First-principles data

amorphous Hf2Si2O5N2 network, reaction Hf-O + NH3 → Hf-NH2 + H-O of one molecule with one Hf-O bond, at one 1.96 Å bond picked for a low product, with the attacked Hf bonded to 6 O, and the leaving O to 2 Hf at an angle of 147° to the bond, with the molecule beside it, before it reacts / r2SCAN+rVV10 (remark: a learned potential made the glass; other bonds change too) / leaving-group distance d(Hf–O_lg) at the attacked Hf 1.95 Å / distance of the molecule's nitrogen atom from the attacked hafnium atom 3.64 Å / internuclear distance r from the transferred H to the N of the attacking molecule 1.03 Å / distance d(O–H) between the leaving and transferred atoms 3.77 Å